Calculated properties

With r2SCAN, we obtain for neutral interstitial C (Cᵢ) in In₂TaNbN₄ in P6̄m2 (32-atom supercell, elemental reference states) a formation energy of 4.00 eV.

With TASK, we obtain for a (100)-oriented slab of IrCu (roughly 11 Å in thickness, a {111} face of the cubic parent, outermost copper substituted with aluminum) a work function of 4.86 eV.

With r2SCAN+rVV10, we obtain for Fe2Co2PtNi3 in Pmm2 a density of states within about 0.4 eV of the Fermi level of 0.595 states/eV per atom, a spin polarisation near the Fermi level of -56.24 % and a largest spin moment on one atom of 3.236 μB.

Calculations on substitutional Ga on the Ge site (GaGe) in Pd₆Cu₂Ge in C2/m (1/4 substitution) with PBEsol yield a density of states within about 0.4 eV of the Fermi level of 0.599 states/eV per atom.

With HSEsol, we obtain for Cr₃Mn₄(001) in I4/mmm (film 9.7 angstroms in thickness) a work function of 4.32 eV.

With PBEsol+DMFT, we obtain for Ti₃MoRuCo in P4mm a largest lasting moment of a d shell in the paramagnet of 0.262 μB and a largest instantaneous moment of a d shell of 1.756 μB.

Calculations on Pb₃Sn₂Se₂Te₃(100) in C2/m (film 19.1 angstroms in thickness) with r2SCAN yield a mean distance to the nearest neighbour of 3.002 Å, a distance between the film's outermost nuclei of 18.37 Å and a shortest distance between two atoms of 2.863 Å.

With mBEEF, we obtain for Hf₆AlN in R3̄ (remark: doubtful: it includes the strain energy of another functional's geometry) a formation energy of -0.54 eV/atom.

With HSE06, we obtain for AuAsO₄ in I4̄ a volume of 13.9 Å³/atom.

With r2SCAN+D3(BJ), we obtain for substitutional La on the Hf site (LaHf) in HfS₃ in P2₁/m (1/8 substitution) a lattice constant a of 5.128 Å, a lattice constant b of 3.665 Å, a lattice constant c of 9.118 Å, a mean distance from the doped site to its 8 nearest neighbours of 2.902 Å and a change in volume per atom of 4.261 %.

With r2SCAN, we obtain for BaPd₂SnSb in P4/nmm a lattice constant a of 4.712 Å and a lattice constant c of 10.96 Å.

Calculations on Ti₅Ru₆Al(001) in Immm (film 6.4 angstroms in thickness) with PBEsol yield a density of states within about 0.2 eV of the Fermi level of 0.788 states/eV per atom.

Calculations on the (10-10) surface of Sc2RhGa3 in P63/mmc (13.6 Å film) with PBEsol yield a calculated band gap of 0.00 eV.

Calculations on a two-dimensional (2D) nanosheet of PbCdI₄ in C2/m (2 layers thick) with vdW-DF-cx yield an electron affinity of 3.85 eV.

With LDA, we obtain for neutral antisite W on the Nb sublattice (WNb) (site 2 of 2) in Zr₂Nb₂WC₅ in Cm (30-atom host supercell) a density of states within about 0.4 eV of the Fermi level of 0.317 states/eV per atom.

Calculations on MgAgLa4HgSn in Pmmm with r2SCAN (remark: doubtful: the cell and its end members may not have kept one structure) yield an energy of mixing from Mg2La4HgSn and Ag2La4HgSn in the Pmmm structure of 17.04 meV/atom.